DFT results

SevenNet-0 (machine-learned potential) gives orthorhombic TaHfSi4 (Pmma) a volume of 16 Å^3/atom.